First-principles data

Q: What does r2SCAN+rVV10 give for SnBr$_{2}$ in Pnma (+3% strain along [001], no Poisson relaxation)?
A: The mean nearest-neighbour (NN) spacing is 2.806 Å, the smallest first-neighbour distance of tin is 2.770 Å and the longest center-to-vertex distance in the Sn coordination polyhedron is 3.767 Å.

Q: What does r²SCAN give for Tl$_{2}$AsBi in I-42d (lattice parameters set to In$_{2}$AsBi values)?
A: The mean nearest-neighbour (NN) spacing is 2.729 Å and the average distance from the Tl site to its 4 nearest neighbors is 2.787 Å.

Task: estimate the r²SCAN result for La3Pd4Ag4 in Immm (on the lattice of La3Pd4Zn4).
Answer: mean nearest-neighbour (NN) spacing 2.757 Å and average distance from the Ag site to its 10 nearest neighbors 2.944 Å

Q: What does r²SCAN give for Hf$_{5}$Au$_{3}$ in P4/mmm (shear strain of +1.5% between the [110] and [001] directions)?
A: The mean nearest-neighbour (NN) spacing is 2.915 Å, the smallest first-neighbour distance of hafnium is 2.894 Å and the longest center-to-vertex distance in the Hf coordination polyhedron is 3.232 Å.

Task: estimate the r²SCAN result for KTcCl6 in R-3m (+1.12% shear strain between [1-100] and [11-20]).
Answer: mean nearest-neighbour (NN) spacing 2.443 Å, smallest first-neighbour distance of chlorine 2.305 Å and longest center-to-vertex distance in the Cl coordination polyhedron 2.305 Å

Task: estimate the GGA-PBEsol result for Pb2Cd2SSe3 in Cm (on the lattice of Pb2Zn2SSe3).
Answer: mean nearest-neighbour (NN) spacing 2.700 Å and average distance from the Cd site to its 5 nearest neighbors 2.661 Å

Q: What does GGA-PBEsol give for Cu$_{4}$NiCd in P4/mmm (lattice parameters set to Pt$_{4}$NiCd values)?
A: The mean nearest-neighbour (NN) spacing is 2.594 Å and the average distance from the Cu site to its 12 nearest neighbors is 2.738 Å.

Task: estimate the r²SCAN result for Cs3InF6 in I4/mmm (on the lattice of Cs3TlF6).
Answer: mean nearest-neighbour (NN) spacing 2.352 Å and average distance from the In site to its 6 nearest neighbors 2.101 Å

Q: What does GGA-PBEsol give for FeIr$_{4}$Ni$_{4}$ in I4/mmm (lattice parameters set to FeCo$_{4}$Ni$_{4}$ values)?
A: The mean nearest-neighbour (NN) spacing is 2.427 Å and the average distance from the Ir site to its 12 nearest neighbors is 2.459 Å.

Task: estimate the r²SCAN result for ZrNbCAs in P-3m1 (+2.4% (10-10) biaxial strain, out-of-plane dimension fixed).
Answer: mean nearest-neighbour (NN) spacing 2.417 Å, smallest first-neighbour distance of niobium 2.264 Å and longest center-to-vertex distance in the Nb coordination polyhedron 2.315 Å

Task: estimate the GGA-PBEsol result for LaTaSbO$_{6}$ in P312 (lattice parameters set to LaRuSbO$_{6}$ values).
Answer: mean nearest-neighbour (NN) spacing 2.041 Å and average distance from the Ta site to its 6 nearest neighbors 1.987 Å

Q: What does r²SCAN give for La$_{5}$As$_{4}$Sb in I4/mmm (+1.5% (001) biaxial strain, out-of-plane dimension fixed)?
A: The mean nearest-neighbour (NN) spacing is 3.093 Å, the smallest first-neighbour distance of lanthanum is 3.052 Å and the longest center-to-vertex distance in the La coordination polyhedron is 3.252 Å.

Task: estimate the r²SCAN result for HgMg$_{2}$Zn$_{2}$SeTe$_{4}$ in Cm (+2% (010) biaxial strain, out-of-plane dimension fixed).
Answer: mean nearest-neighbour (NN) spacing 2.690 Å, smallest first-neighbour distance of magnesium 2.592 Å and longest center-to-vertex distance in the Mg coordination polyhedron 2.837 Å

Task: estimate the r²SCAN result for HgCoS$_{2}$ in P6$_{3}$/mmc (lattice parameters set to AuCoS$_{2}$ values).
Answer: mean nearest-neighbour (NN) spacing 2.256 Å and average distance from the Hg site to its 2 nearest neighbors 2.377 Å

Task: estimate the HSE result for MgCd$_{3}$SSe$_{3}$ in P3m1 (-4.5% (0001) biaxial strain, out-of-plane dimension fixed).
Answer: mean nearest-neighbour (NN) spacing 2.513 Å, smallest first-neighbour distance of sulfur 2.482 Å and longest center-to-vertex distance in the S coordination polyhedron 2.500 Å

Task: estimate the GGA-PBEsol result for CoNiCu$_{3}$ in Cm (shear strain of +5.4% between the [001] and [010] directions).
Answer: mean nearest-neighbour (NN) spacing 2.410 Å, smallest first-neighbour distance of copper 2.432 Å and longest center-to-vertex distance in the Cu coordination polyhedron 2.596 Å